Calculated properties

Crystal  Space group  System  Method  Result
YbCuSb  P63/mmc  121Sb Mössbauer spectrum  r2SCAN  isomer shift against InSb (Sb) 2.28 mm/s; quadrupole coupling (Sb) 3.22 mm/s; field gradient Vzz (Sb) -7.35 ×10²¹ V/m²; field gradient's asymmetry (Sb) 0.00
In1 Ni3 Zn2  P4/mmm, #123  -  r2SCAN  interband ε2 (3 eV) 7.1; interband ε2 (5 eV) 7.4
Ga3 Ni2 Sr3  C2/m, #12  -  r2SCAN  plasma frequency 3.83 eV; rms Fermi velocity 5.42 ×10⁵ m/s; resistivity times mean free path 18.8 ×10⁻¹⁶ Ω m²; lowest plasma frequency 2.80 eV; highest plasma frequency 4.49 eV; resistivity times mean free path along best axis 14.3 ×10⁻¹⁶ Ω m²
Au1 Ga3 In1  P21/m, #11  -  r2SCAN  interband ε2 (3 eV) 9.3; interband ε2 (5 eV) 2.7
Bi1 Hf1 O6 Zr1  Cmm2, #35  -  r2SCAN  computed least direct gap 1.00 eV; computed band gap with spin-orbit coupling 0.66 eV
C20H22F4O6S2  C2  -  HSE06  computed band gap 5.2 eV
Y6Zn5Ge  Cmmm  -  r2SCAN  states at the Fermi level per eV per atom of its element (Y 4d) 1.29; states at the Fermi level per eV per atom of its element (Zn 3d) 0.021; states at the Fermi level per eV per atom of its element (Ge 4s) 0.020; states at the Fermi level per eV per atom of its element (Ge 4p) 0.17
Am1 Rb1 S2  P63/mmc, #194  -  HSE06  computed least direct gap 2.03 eV
Pt1 Se4 Te1  C2/m, #12  -  r2SCAN+rVV10  shear modulus 16.3 GPa; Young's modulus 42.4 GPa; Poisson ratio 0.30; density 7.15 g/cm³; hydrostatic bulk modulus 31.1 GPa; universal anisotropy index 2.1
In3 Ti4 Zn1  P4/mmm, #123  -  r2SCAN  states at the Fermi level 0.48 per eV per atom
Ga1 Ge5 La1 Mn6  Amm2, #38  -  r2SCAN  net moment 0.0 μB per atom
As1 Sr4  Pm-3m, #221  -  r2SCAN+rVV10  net moment 0.2 μB per atom
Ga2 Se1 Te2  Imm2, #44  -  r2SCAN+rVV10  mean electron mass 0.33 electron masses
Br6 K2 Na1 Tl1  P21/c, #14  -  r2SCAN+rVV10  energy above hull 0.0 meV/atom; cohesive energy 2.82 eV/atom; density 4.14 g/cm³; formation energy with spin-orbit coupling -1.393 eV/atom
F6 Ga1 Na1 Si1  P312, #149  -  r2SCAN shifted to the HSE06 gap  refractive index at long wavelengths 1.47; electronic permittivity 2.16; refractive index at 589 nm 1.49; birefringence at long wavelengths 0.003; birefringence at 589 nm 0.004; Abbe number 37
CaGdCuTeSe2  Cmcm  -  HSE06  computed band gap 1.4 eV
6H-perovskite Ba3LuIr2O9  -  -  r2SCAN  plasma frequency 0.66 eV; rms Fermi velocity 1.02 ×10⁵ m/s; resistivity times mean free path 122 ×10⁻¹⁶ Ω m²; lowest plasma frequency 0.62 eV; highest plasma frequency 0.75 eV; resistivity times mean free path along best axis 105 ×10⁻¹⁶ Ω m²
As1 S2 Si1 Y4  P2/m, #10  -  r2SCAN  electrons per atom (filled shells, Y 4d) 2.0; electrons per atom (filled shells, Si 3p) 3.2; band centre from the Fermi level (filled shells, Si 3p) -1.84 eV; electrons per atom (filled shells, As 4s) 1.5; band centre from the Fermi level (filled shells, As 4s) -11.21 eV; electrons per atom (filled shells, As 4p) 3.9
Na3 Sc2 Te6 U1  C2/m, #12  -  r2SCAN+rVV10  band centre from the valence band top (filled shells, Te 5s) -11.32 eV; electrons per atom (filled shells, Te 5p) 4.8; band centre from the valence band top (filled shells, Te 5p) -2.91 eV
B4 Ir4 Nd1  P42/n, #86  -  r2SCAN  states at Fermi level with spin-orbit coupling 0.27 per eV per atom
Ce1 K3 Np2 Te6  C2/m, #12  -  r2SCAN+rVV10  effective density of valence states at 300 K 2.3e+20 per cm³; distance to the next valence band of its spin 0.00 eV; distance to the valence top of the other spin 0.91 eV
K1 La1 Mg1 S3  Pnma, #62  -  r2SCAN+rVV10  mean Bader basin volume (K) 21.0 Å³; mean Bader basin volume (La) 21.3 Å³; mean Bader basin volume (Mg) 6.0 Å³; mean Bader basin volume (S) 34.0 Å³
Ba1 Pd2 Sb1 Sn1  P4/nmm, #129  -  r2SCAN  colour CIELAB (L*) 79; colour CIELAB (a*) 0.00; colour CIELAB (b*) 38; colour CIELAB (C*) 38
K4 S14 Ti3  C2/c, #15  -  r2SCAN shifted to the HSE06 gap  refractive index at 589 nm (along b) 2.48; refractive index at 589 nm (at 9° from c) 2.49; refractive index at 589 nm (nearly perpendicular to the bc plane) 3.00